Simulation summary

PtZnAu2 (I4/mmm, no. 139) by PET-OMAD-S (machine-learned potential) (remark: doubtful: the cell and its end members may not have kept one structure) -> energy of mixing ΔE_mix (reference states: PtAu3 and PtZn3, both in space group P4/mmm) -154.4 meV/atom